DFT results

Cs2AuBr (#225) / vdW-DF3-opt2 / hole effective mass (harmonic mean over directions) 1.442 m_e / Hill shear modulus 10.01 GPa / polycrystalline Young's modulus (Hill) 24.72 GPa / single-crystal elastic constant C11 28.40 GPa / single-crystal elastic constant C12 9.11 GPa